orthorhombic Li2H4O2BrI (Pmm2); PBEsol (remark: without LO-TO splitting); highest optical phonon frequency at Γ: 3357 1/cm
cubic MgLaYAl (F-43m); MACE-MPA-0 (machine-learned potential) (remark: without LO-TO splitting); highest optical phonon frequency at Γ: 205 1/cm
triclinic Mg2ZnCd3Se6 (P1); PET-OMat-S (machine-learned potential); VRH shear modulus G: 16.89 GPa; Hill-averaged Young's modulus: 45.08 GPa; maximum zone-centre vibrational frequency of the computational cell: 271.0 1/cm; enthalpy of mixing ΔH_mix from the Cmc21 end members MgZn2Se3 and MgCd2Se3: 3.278 meV/atom; Poisson's ratio (Voigt–Reuss–Hill average): 0.334; longitudinal sound velocity vl (polycrystalline): 3.837 km/s
tetragonal LaTi2PdRh (I4mm); vdW-DF-cx; density of states within about 0.2 eV of the Fermi energy: 0.837 states/eV per atom
Cd2La2CuAgP4 (Cm); WC (remark: doubtful: it includes the strain energy of another functional's geometry); heat of formation: -0.69 eV/atom
tetragonal CaRhNiSn2 (I-4m2); HSE06; calculated Eg: 0.00 eV
cubic Pt6CuSb (Fm-3m); PET-OMat-S (machine-learned potential); VRH shear modulus G: 43.74 GPa; Hill-averaged Young's modulus: 122.2 GPa; single-crystal elastic constant C11: 229.0 GPa; single-crystal elastic constant C12: 183.0 GPa; single-crystal elastic constant C44: 67.16 GPa; Poisson's ratio (Voigt–Reuss–Hill average): 0.397
tetragonal copper(I) gallium oxide (I-42d); r2SCAN; density of states within about 0.2 eV of the Fermi energy: 0.512 states/eV per atom
tetragonal AlHfZn (I4mm); PET-OMat-S (machine-learned potential); VRH shear modulus G: 42.80 GPa; Hill-averaged Young's modulus: 111.5 GPa; single-crystal elastic constant C11: 142.5 GPa; single-crystal elastic constant C12: 76.46 GPa; single-crystal elastic constant C13: 74.72 GPa; single-crystal elastic constant C33: 116.9 GPa
Ti2TaW3 (Cmmm); r2SCAN; cell volume per atom: 16.2 Å³ per atom
GeNb3C3Sn (Pmm2), +1.5% biaxial strain in the (001) plane; r2SCAN+rVV10 (remark: without LO-TO splitting); highest optical phonon frequency at Γ: 649 1/cm
trigonal Li2CaSe2 (P-3m1); PBEsol+D3(BJ); effective mass of electrons: 0.59 m₀
trigonal TiSnTe4 (P3m1), +1.5% biaxial strain parallel to (0001), zero out-of-plane strain; r2SCAN+rVV10; lowest zone-centre optic mode frequency (negative when imaginary): 15.71 1/cm
kotulskite (palladium monotelluride), +1% isotropic strain within the (0001) plane; r2SCAN; εzz (z normal to the (0001) plane): -1.008 %
orthorhombic PbSnS2 (Amm2); r2SCAN+rVV10+SOC; cell volume per atom: 24.8 Å³ per atom
full-Heusler Co2MnGa, -1% isotropic strain within the (111) plane; TPSS; density of states within about 0.2 eV of the Fermi energy: 0.548 states/eV per atom; average vF: 1.990 10⁵ m/s; spin polarization near EF: 71.35 %; max. atomic spin moment ms: 2.647 Bohr magnetons [measured: unstrained Co2MnGa (L21, Fm-3m): ordered moment = 3 μB (for Mn)]